First-principles data

Q: What does r2SCAN meta-GGA give for rhombohedral Mn3FeS6 in R-3, #148?
A: The B0 is 55 GPa.

Task: estimate the r²SCAN+U+rVV10 result for orthorhombic Ra2Ag2O5 in Pna2_1, #33.
Answer: average volume per atom 19 Å3/atom

Q: What does r²SCAN+rVV10 give for orthorhombic Rb6Au2Se (0 1 3) in Immm, #71?
A: The E_surf is 0.2 J/m2.

Task: estimate the r2SCAN meta-GGA result for monoclinic YFe3Al9 in C2/m, #12.
Answer: total magnetic moment per atom 0.4 μB per atom

Q: What does r2SCAN meta-GGA give for rhombohedral Ru4Ir5 in R-3m, #166?
A: The formation energy per atom is 0.0 eV/atom.

Task: estimate the r²SCAN+rVV10 result for orthorhombic Sm2CuS in Cmcm, #63.
Answer: average volume per atom 23 Å3/atom

Q: What does r²SCAN+rVV10 give for rhombohedral ordered Ba0.2Sr0.8O in R-3m, #166?
A: The average volume per atom is 18 Å3/atom.

Task: estimate the r2SCAN meta-GGA result for monoclinic Dy2Tm3Ge4 in P2_1/c, #14.
Answer: formation energy per atom -1.0 eV/atom